Simulation summary

copper (space group Fm$\bar{3}$m), pair of substitutional tantalum (replacing copper) and interstitial carbon atoms, 108-site supercell
functional: PBEsol on rescaled r²SCAN geometries
remark: not checked against measurements
binding energy (most stable structure identified, positive for attraction and negative for repulsion): 0.833 eV

Al (space group Fm-3m), Ti-O pair (Ti on Al's site and interstitial O), 108-site supercell, 4.33 Å apart, sharing 1 host neighbour, O beside 4 Al
functional: PBEsol on rescaled r²SCAN geometries
remark: not checked against measurements; takes r2SCAN's k-mesh correction, which is too large for this functional; the interaction reaches far, so further shells and periodic images may matter
E$_b$ (positive if bound): 0.108 eV